Simulation summary

Crystal	Symmetry	System	Functional	Remark	Result
a-SiO2 surface, OH coverage 4.1 nm⁻²	-	reaction O-H* + SiPh(OMe)3 → O-Si(OMe)3* + C6H6 (first ligand exchange), 1.45 nm² surface cell	ωB97M-V//r²SCAN+rVV10	r2SCAN+rVV10 missed its lab check on barriers; one patch of a glass that a learned potential made	activation barrier relative to the adsorbed state 1.89 eV; apparent barrier referenced to separated reactants 0.36 eV; barrier for the back reaction of the adsorbed products 2.66 eV; overall activation energy, largest rise from any state to a later one, with desorption included 1.89 eV
the aqueous reaction H2O2 + Si(OH)3(NHSiH3) → SiH3(NH2) + Si(OH)3(OOH)	-	undissociated molecules at 1 mol/L in pure water, no explicit solvent	ωB97M-V/C-PCM//B3LYP-D4	checked against only a few measurements	free-energy change ΔG from reactants to products at 25 °C -18.7 kJ/mol
acid hydrolysis of the Si-O bond in the silicon oxynitride cluster model SiF3-OSi(NH2)3 by aqueous H3O⁺	-	microsolvated by 3 extra waters, 1 mol/L etchant, associative route	PBE0-D3(BJ)/SMD//B3LYP-D4	this method missed its lab check; no saddle was found, so a constrained structure stands in for it	G_rel of the 1st TS (forming Si–O bond, 25 °C, zero at separated reactants) 0.2 kJ/mol
beta-molybdenum disilicide	No. 180	H_i	r2SCAN	may be far off, from a poor partition	Q_Bader(H), q = +1 -0.61 e
pristine surface of amorphous InGaZnO4	-	F atom (bonded to C; one of 2 alike) of intact adsorbed CF2, adsorbed at an areal density of 0.86/nm²	r²SCAN ΔSCF on r²SCAN+rVV10 geometries	its lab check passed, but had no case like this; one small patch, and a learned potential made the glass; at best metastable, as a reacted form is lower; a bond of the surface opens	BE(F 1s) relative to E_vac of the surface prior to adsorption (single-line experimental calibration) 691.31 eV
zinc-blende BP	F-43m	Si on B's site	r2SCAN	-	minimum Si–P interatomic distance in charge state +1 2.13 Å; Δr(Si) from the lattice site, q = +1 0.02 Å
PF3 adsorbed on Mo(110) precovered with 4.6 N per nm²	-	1.75 nm² cell	rev-vdW-DF2	the search may have missed a lower arrangement of the layer	net QTAIM charge on the adsorbate -0.29 e; adsorbate-induced work function change 0.18 eV; wavenumber of the stiffest harmonic adsorbate mode 787 cm-1
bare TiN(100) slab	-	reaction Mo(NtBu)2(NMe2)2 → Mo(NtBu)2(NMe2)* + NMe2* (Mo(NtBu)2(NMe2)2 = bis(tert-butylimido)bis(dimethylamido)molybdenum) at a full inhibitor layer of butylphosphonic acid (bound by BuPO3H2 → PC4H10O3* + ½ H2; 5.6 per nm²), less one molecule per cell,, 1.78 nm² periodic slab, gas held at 10 Pa	transition-state theory on optB88-vdW//r²SCAN+rVV10	not checked against measurements; from a constrained structure, not a true saddle; with estimated vibrations	base-10 logarithm of the unimolecular rate constant from the adsorbed state in s⁻¹ at 250 °C -61.5